Computed values

a mean-field microkinetic model on RPBE//rev-vdW-DF2 (worse than guessing on published processes) run on thermal ALD of Ru on Ru(10-15) from Ru(C6H6)(chd), then O3, doses: 10 Pa for 2 s then 100 Pa for 10 s, with 5 s purges, chd: 1,3-cyclohexadiene (remark: this model missed its lab check; every site acts as a step edge in the model; the precursor already loosens a ligand as it lands; the model has no sink for the precursor's carbon, so any that stays limits growth; saturation is unsure, as dense layers rebuild the surface; etching; that may be false, as this functional puts deposition too far uphill; etching may be this functional's error) finished: net Ru growth per cycle (300 °C) = -86 atoms/nm²
a mean-field microkinetic model on optB88-vdW//rev-vdW-DF2 (worse than guessing on published processes) run on three-step Ru(CO)₅/SiCl₄/H₂ thermal ALD process for RuSi on Ru/Si-terminated RuSi(110) (CsCl structure), doses: 10 Pa for 2 s then 100 Pa for 10 s then 100 Pa for 10 s, with 5 s purges (remark: this model missed its lab check; growth from the precursor alone may be false; the model has no sink for the precursor's carbon, so any that stays limits growth; unlimited, CVD-like growth from an endless supply of gas, off the film's composition, with solid C favoured) finished: net Ru growth per cycle (100 °C) = 1.8 atoms/nm², net Si growth per cycle (100 °C) = 0.052 atoms/nm², net Ru growth per cycle (200 °C) = 390 atoms/nm², net Si growth per cycle (200 °C) = 1.3 atoms/nm², net Ru growth per cycle (400 °C) = 130000 atoms/nm², net Si growth per cycle (400 °C) = 1.3 atoms/nm²